- lone Bi ad-atom on Ir(100): transition-state theory on r2SCAN+rVV10 (remark: this method missed its lab check on barriers) hopping rate per path in the easiest direction at 25 °C 5e-05 s⁻¹, hopping rate per path in the easiest direction at 100 °C 0.11 s⁻¹, hopping rate per path in the easiest direction at 250 °C 660 s⁻¹, hopping rate per path in the easiest direction at 400 °C 83000 s⁻¹
- Re_1 on clean MgO(100): transition-state theory on r2SCAN+rVV10 (remark: this method missed its lab check on barriers; assumes that the spin changes freely along the path) hopping rate per path in the easiest direction at 25 °C 37000 s⁻¹, hopping rate per path in the easiest direction at 100 °C 1.5e+06 s⁻¹, hopping rate per path in the easiest direction at 250 °C 1e+08 s⁻¹, hopping rate per path in the easiest direction at 400 °C 1e+09 s⁻¹
- isolated Co adatom on Rh(111) under 3% biaxial compressive strain: transition-state theory on RPBE with PBEsol's prefactor (remark: not checked against measurements; only a scale, as the barrier is under 3 kT) hopping rate per path in the easiest direction at 250 °C 1.6e+11 s⁻¹, hopping rate per path in the easiest direction at 400 °C 2.9e+11 s⁻¹
- isolated Rh adatom on a 1T-ZrS2 monolayer: transition-state theory on r2SCAN+rVV10 (remark: this method missed its lab check on barriers) hopping rate per path in the easiest direction at 25 °C 0.0025 s⁻¹, hopping rate per path in the easiest direction at 100 °C 2.8 s⁻¹, hopping rate per path in the easiest direction at 250 °C 8700 s⁻¹, hopping rate per path in the easiest direction at 400 °C 740000 s⁻¹
- Ta_1 on clean TaC(100): transition-state theory on RPBE with r2SCAN+rVV10's prefactor (remark: the same calculation in r2SCAN+rVV10 missed its lab check on barriers) hopping rate per path in the easiest direction at 25 °C 320000 s⁻¹, hopping rate per path in the easiest direction at 100 °C 8.7e+06 s⁻¹, hopping rate per path in the easiest direction at 250 °C 3.7e+08 s⁻¹, hopping rate per path in the easiest direction at 400 °C 3e+09 s⁻¹
- lone Ni ad-atom on Mo(100): transition-state theory on PBEsol (remark: the same calculation in r2SCAN+rVV10 missed its lab check on barriers) hopping rate per path in the easiest direction at 25 °C 1.8e-06 s⁻¹, hopping rate per path in the easiest direction at 100 °C 0.0087 s⁻¹, hopping rate per path in the easiest direction at 250 °C 140 s⁻¹, hopping rate per path in the easiest direction at 400 °C 29000 s⁻¹
- lone Si adatom on the Ru(0001)-(1×1)-H surface with H at the fcc sites: transition-state theory on rev-vdW-DF2 with r2SCAN+rVV10's prefactor (remark: the same calculation in r2SCAN+rVV10 missed its lab check on barriers) hopping rate per path in the easiest direction at 25 °C 12 s⁻¹, hopping rate per path in the easiest direction at 100 °C 2900 s⁻¹, hopping rate per path in the easiest direction at 250 °C 1.5e+06 s⁻¹, hopping rate per path in the easiest direction at 400 °C 4.8e+07 s⁻¹
- lone Hf ad-atom on Os(0001): transition-state theory on r2SCAN+rVV10 (remark: this method missed its lab check on barriers) hopping rate per path in the easiest direction at 25 °C 29000 s⁻¹, hopping rate per path in the easiest direction at 100 °C 1.1e+06 s⁻¹, hopping rate per path in the easiest direction at 250 °C 6.8e+07 s⁻¹, hopping rate per path in the easiest direction at 400 °C 6.7e+08 s⁻¹
- single Hf atom adsorbed on monolayer WSe2: transition-state theory on PBEsol with r2SCAN+rVV10's prefactor (remark: the same calculation in r2SCAN+rVV10 missed its lab check on barriers; the adatom is metastable, as it's lower once it enters or rearranges the surface) hopping rate per path in the easiest direction at 25 °C 0.49 s⁻¹, hopping rate per path in the easiest direction at 100 °C 210 s⁻¹, hopping rate per path in the easiest direction at 250 °C 210000 s⁻¹, hopping rate per path in the easiest direction at 400 °C 9.5e+06 s⁻¹
- a single Cl adatom on monolayer 1T-SnS2: transition-state theory on HSE06//r2SCAN+rVV10 (remark: the same calculation in r2SCAN+rVV10 missed its lab check on barriers; the prefactor is assumed, and may be tenfold off) hopping rate per path in the easiest direction at 25 °C 180000 s⁻¹, hopping rate per path in the easiest direction at 100 °C 7.4e+06 s⁻¹, hopping rate per path in the easiest direction at 250 °C 5.5e+08 s⁻¹, hopping rate per path in the easiest direction at 400 °C 6.4e+09 s⁻¹
- lone P ad-atom on Pd(100): transition-state theory on RPBE (remark: the same calculation in r2SCAN+rVV10 missed its lab check on barriers; the program warned about an electronic state; the slab's magnetism may be an artefact; the prefactor is assumed, and may be tenfold off) hopping rate per path in the easiest direction at 25 °C 0.027 s⁻¹, hopping rate per path in the easiest direction at 100 °C 26 s⁻¹, hopping rate per path in the easiest direction at 250 °C 71000 s⁻¹, hopping rate per path in the easiest direction at 400 °C 6.1e+06 s⁻¹
- Sn_1 on clean RuAl(110): transition-state theory on rev-vdW-DF2 (remark: the same calculation in r2SCAN+rVV10 missed its lab check on barriers) hopping rate per path in the easiest direction at 25 °C 6.1 s⁻¹, hopping rate per path in the easiest direction at 100 °C 1400 s⁻¹, hopping rate per path in the easiest direction at 250 °C 740000 s⁻¹, hopping rate per path in the easiest direction at 400 °C 2.4e+07 s⁻¹
- single Fe atom adsorbed on monolayer WS2: transition-state theory on r2SCAN+rVV10 (remark: this method missed its lab check on barriers) hopping rate per path in the easiest direction at 25 °C 0.041 s⁻¹, hopping rate per path in the easiest direction at 100 °C 30 s⁻¹, hopping rate per path in the easiest direction at 250 °C 54000 s⁻¹, hopping rate per path in the easiest direction at 400 °C 3.5e+06 s⁻¹
- a single Pd adatom on Ti(0001): transition-state theory on PBEsol (remark: the same calculation in r2SCAN+rVV10 missed its lab check on barriers; the program warned about an electronic state) hopping rate per path in the easiest direction at 25 °C 5.2e+08 s⁻¹, hopping rate per path in the easiest direction at 100 °C 2.9e+09 s⁻¹, hopping rate per path in the easiest direction at 250 °C 2e+10 s⁻¹, hopping rate per path in the easiest direction at 400 °C 5.8e+10 s⁻¹
- one Ti atom adsorbed on the Au(111) slab with an applied equibiaxial tensile strain of 1.5%: transition-state theory on r2SCAN+rVV10 (remark: not checked against measurements; only a scale, as the barrier is under 3 kT) hopping rate per path in the easiest direction at 25 °C 5e+11 s⁻¹, hopping rate per path in the easiest direction at 100 °C 7.4e+11 s⁻¹, hopping rate per path in the easiest direction at 250 °C 1.2e+12 s⁻¹, hopping rate per path in the easiest direction at 400 °C 1.5e+12 s⁻¹
- one Ag atom on an otherwise adsorbate-free monoclinic HfO2(-111) slab: transition-state theory on r2SCAN+rVV10 (remark: this method missed its lab check on barriers) hopping rate per path in the easiest direction at 25 °C 3.6e+06 s⁻¹, hopping rate per path in the easiest direction at 100 °C 5.3e+07 s⁻¹, hopping rate per path in the easiest direction at 250 °C 1.1e+09 s⁻¹, hopping rate per path in the easiest direction at 400 °C 6.2e+09 s⁻¹
- lone Zr ad-atom on Ag(111): transition-state theory on PBEsol with r2SCAN+rVV10's prefactor (remark: the same calculation in r2SCAN+rVV10 missed its lab check on barriers; only a scale, as the barrier is under 3 kT) hopping rate per path in the easiest direction at 25 °C 7.6e+11 s⁻¹, hopping rate per path in the easiest direction at 100 °C 8.5e+11 s⁻¹, hopping rate per path in the easiest direction at 250 °C 9.6e+11 s⁻¹, hopping rate per path in the easiest direction at 400 °C 1e+12 s⁻¹
- lone tungsten atom on copper (100) carrying 25% of a monolayer of nitrogen: transition-state theory on r2SCAN+rVV10 (remark: not checked against measurements; the adatom is metastable, as it's lower once it enters or rearranges the surface; the added element's arrangement is assumed; the prefactor is assumed, and may be tenfold off) hopping rate per path in the easiest direction at 25 °C 1.2e-15 s⁻¹, hopping rate per path in the easiest direction at 100 °C 5.5e-10 s⁻¹, hopping rate per path in the easiest direction at 250 °C 0.0017 s⁻¹, hopping rate per path in the easiest direction at 400 °C 7.4 s⁻¹
- lone O ad-atom on Al(110): transition-state theory on r2SCAN+rVV10 (remark: this method missed its lab check on barriers) hopping rate per path in the easiest direction at 25 °C 0.0014 s⁻¹, hopping rate per path in the easiest direction at 100 °C 2.1 s⁻¹, hopping rate per path in the easiest direction at 250 °C 8800 s⁻¹, hopping rate per path in the easiest direction at 400 °C 910000 s⁻¹
- a single Zr adatom on Mg(0001): transition-state theory on PBEsol with r2SCAN+rVV10's prefactor (remark: the same calculation in r2SCAN+rVV10 missed its lab check on barriers; only a scale, as the barrier is under 3 kT) hopping rate per path in the easiest direction at 400 °C 1.1e+11 s⁻¹
- F_1 on clean ZrN(100): transition-state theory on RPBE with r2SCAN+rVV10's prefactor (remark: the same calculation in r2SCAN+rVV10 missed its lab check on barriers; the program warned about an electronic state) hopping rate per path in the easiest direction at 25 °C 13 s⁻¹, hopping rate per path in the easiest direction at 100 °C 2500 s⁻¹, hopping rate per path in the easiest direction at 250 °C 940000 s⁻¹, hopping rate per path in the easiest direction at 400 °C 2.6e+07 s⁻¹
- a single P adatom on W(211): transition-state theory on RPBE with PBEsol's prefactor (remark: the same calculation in r2SCAN+rVV10 missed its lab check on barriers) hopping rate per path in the easiest direction at 25 °C 910 s⁻¹, hopping rate per path in the easiest direction at 100 °C 86000 s⁻¹, hopping rate per path in the easiest direction at 250 °C 1.6e+07 s⁻¹, hopping rate per path in the easiest direction at 400 °C 2.8e+08 s⁻¹
- Sn/β-Mo2N(001) (single adatom, clean surface): transition-state theory on RPBE with rev-vdW-DF2's prefactor (remark: the same calculation in r2SCAN+rVV10 missed its lab check on barriers) hopping rate per path in the easiest direction at 25 °C 0.0011 s⁻¹, hopping rate per path in the easiest direction at 100 °C 1.4 s⁻¹, hopping rate per path in the easiest direction at 250 °C 4800 s⁻¹, hopping rate per path in the easiest direction at 400 °C 440000 s⁻¹
- lone Au ad-atom on Re(0001): transition-state theory on PBEsol with r2SCAN+rVV10's prefactor (remark: the same calculation in r2SCAN+rVV10 missed its lab check on barriers) hopping rate per path in the easiest direction at 25 °C 1.5e+08 s⁻¹, hopping rate per path in the easiest direction at 100 °C 9.7e+08 s⁻¹, hopping rate per path in the easiest direction at 250 °C 7.8e+09 s⁻¹, hopping rate per path in the easiest direction at 400 °C 2.5e+10 s⁻¹